Computed values

CdZn(OH)4 [P-3m1] by r²SCAN+rVV10 -> net magnetic moment 0.00 μB/atom
Li2AlB4 [R-3m] by r²SCAN+rVV10 -> net magnetic moment 0.00 μB/atom
Rb5Na7Lu4F24 [P21] by r²SCAN -> net magnetic moment 0.00 μB/atom
Rh2CoGa [No. 123] by r²SCAN -> net magnetic moment 0.78 μB/atom
BaSrCu2Si2 [No. 164] by r²SCAN -> net magnetic moment 0.00 μB/atom
LaAu3CdIn3 [Pmm2] by r²SCAN -> net magnetic moment 0.00 μB/atom
Ca2Si2I [No. 194] by r²SCAN+rVV10 -> net magnetic moment 0.00 μB/atom
Hf3Zr3RuIn2 [No. 189] by r²SCAN -> net magnetic moment 0.00 μB/atom
CoScO3 [No. 161] by r²SCAN+rVV10 -> net magnetic moment 0.00 μB/atom
K2HfAs2O6 [R-3m] by r²SCAN -> net magnetic moment 0.00 μB/atom
BeP8 [No. 162] by r²SCAN -> net magnetic moment 0.00 μB/atom
Na2UO4 [No. 65] by r²SCAN -> net magnetic moment 0.00 μB/atom